{"formula": "Sr₃VO₅", "sg": "P4/ncc, #130", "xc": "DFT-HSE06", "E_form [eV atom⁻¹]": -2.85}
{"formula": "VGaSi₂", "sg": "C2, #5", "xc": "DFT-r2SCAN", "net magnetization [μ_B/atom]": 0.00}
{"formula": "ScB₄", "sg": "P4/mbm, #127", "xc": "DFT-r2SCAN", "shear modulus μ [GPa]": 106, "E [GPa]": 266}
{"formula": "NaFe₄N₄", "sg": "I4/m, #87", "xc": "DFT-PBEsol", "K_0 [GPa]": 161}
{"formula": "wurtzite aluminium nitride", "xc": "G₀W₀@r2SCAN", "theoretical direct QP gap (G₀W₀+SOC) [eV]": 6.40, "theoretical G0W0+SOC direct–fundamental gap difference [eV]": 0.00}
{"formula": "Ni₃Pd₅Cu₄", "sg": "P4/mmm, #123", "xc": "DFT-PBEsol", "remark": "the magnetic order is undecided", "maximum on-site magnetic moment [Bohr magnetons]": 0.76, "volume magnetization μ_0M [T]": 0.00, "Fermi-level spin polarization magnitude [%]": 0.00, "energy gain of the FM state over the most stable alternative spin configuration [meV per magnetic atom]": -1}
{"formula": "TaOI2Br", "sg": "C2/m", "case": "start: r²SCAN, carriers: electrons", "xc": "G₀W₀@r2SCAN, with spin-orbit coupling where it matters, averaged at 300 K, over all directions", "mean G₀W₀ electron effective mass [m_e]": 6.08}
{"formula": "ClF5", "sg": "I4", "xc": "DFT-r2SCAN", "shear modulus μ [GPa]": 3, "E [GPa]": 8}
{"formula": "CaCu₃O₄", "sg": "Pm3̄n, #223", "xc": "DFT-r2SCAN", "net magnetization [μ_B/atom]": 0.00}
{"formula": "ilmenite cadmium metastannate", "sg": "R3̄, #148", "xc": "AFQMC on cohesion (against r2SCAN)", "change in cohesive energy on going from DFT to auxiliary-field QMC [eV atom⁻¹]": 0.02}
{"formula": "BiScIrO₆", "sg": "P2₁2₁2₁, #19", "xc": "r2SCAN+rVV10", "D_calc [g/cm³]": 8.15, "signed distance to the hull of all other phases (positive above) [meV atom⁻¹]": 63, "E_coh [eV atom⁻¹]": 5.26, "DOS at the Fermi level [per eV per atom]": 0.07}
{"formula": "Mg₂IrO₄", "sg": "Imma, #74", "case": "no spin", "xc": "DFT-r2SCAN", "E_form [eV atom⁻¹]": -2.01}
{"formula": "PdInF₅", "sg": "P2₁, #4", "xc": "DFT-r2SCAN", "D_calc [g/cm³]": 5.33, "signed distance to the hull of all other phases (positive above) [meV atom⁻¹]": 34, "E_coh [eV atom⁻¹]": 3.73}
{"formula": "C₅N₄", "sg": "R3c, #161", "xc": "r2SCAN+rVV10", "shear modulus μ [GPa]": 9, "E [GPa]": 22}
{"formula": "BaMn₂O₄", "sg": "I4₁/a, #88", "xc": "DFT-r2SCAN", "mean atomic volume [Å3/atom]": 13.8}
{"formula": "Ba₂MgIrO₆", "sg": "P6₃mc, #186", "xc": "DFT-HSE06", "theoretical bandgap [eV]": 2.02}
{"formula": "MoCoPt2", "sg": "C2/m", "xc": "DFT-r2SCAN", "remark": "the magnetic order is undecided", "maximum on-site magnetic moment [Bohr magnetons]": 2.11, "volume magnetization μ_0M [T]": 0.41, "Fermi-level spin polarization magnitude [%]": 23, "energy gain of the FM state over the most stable alternative spin configuration [meV per magnetic atom]": 0.0}
{"formula": "Gd₂Zn₂O₅", "sg": "Pnma, #62", "xc": "DFT-r2SCAN", "mean atomic volume [Å3/atom]": 13.0}
{"formula": "MnFe₂PtB₂", "sg": "I4₁md, #109", "xc": "DFT-r2SCAN", "maximum on-site magnetic moment [Bohr magnetons]": 3.04, "volume magnetization μ_0M [T]": 0.00, "Fermi-level spin polarization magnitude [%]": 0.00, "energy gain of the FM state over the most stable alternative spin configuration [meV per magnetic atom]": -47}
{"formula": "V₂Mn₂C₃", "sg": "R3̄m, #166", "xc": "DFT-PBEsol", "mean atomic volume [Å3/atom]": 9.1}
{"formula": "Mn₃CoIr₄", "sg": "P3̄m1, #164", "xc": "DFT-r2SCAN", "maximum on-site magnetic moment [Bohr magnetons]": 3.53, "volume magnetization μ_0M [T]": 0.00, "Fermi-level spin polarization magnitude [%]": 0.00, "energy gain of the FM state over the most stable alternative spin configuration [meV per magnetic atom]": -237}
{"formula": "Fe₃GaO₆", "sg": "C2/c, #15", "xc": "DFT-HSE06", "mean atomic volume [Å3/atom]": 10.8}
{"formula": "GaMo₃O₆", "sg": "P1, #1", "xc": "DFT-r2SCAN", "maximum on-site magnetic moment [Bohr magnetons]": 0.55, "volume magnetization μ_0M [T]": 0.00}
{"formula": "Y₃TiO₆", "sg": "Pm, #6", "xc": "r2SCAN+U", "E_form [eV atom⁻¹]": -3.74}